Simulation summary

compound	symmetry	theory	cell volume per atom [Å³/atom]
K2RuBr2F4	#12	r2SCAN	22.2
La2Pt6SnB	#166	r2SCAN	19.4
BaZnAsH	#156	r2SCAN	20.6
Ba2PtAu3In4	P-4m2	r2SCAN	26.0
InNb4O5F	#123	r2SCAN	13.4
Rb2Mg3NpF12	#166	r2SCAN+U	14.7
Ca2OBrF	#12	r2SCAN	19.6
Pb2CuPuO8	#12	r2SCAN	13.9